DFT results

Sr2AlNbO6 (Fm-3m) (+0.5% biaxial strain in the (110) plane) was studied in r2SCAN, where its energy relative to the unstrained structure equals 0.707 meV atom⁻¹ and its average in-plane stress (tensile positive) equals 1.903 GPa.